CeNbGe₃ (P6₃/mmc, No. 194)
functional: r²SCAN
ΔHf: -0.63 eV per atom

YScIrAg (F-43m)
functional: r²SCAN
lightness in the CIE L*a*b* color space: 72
redness (a*): 1
CIE b*: 8
CIELAB chroma C*: 8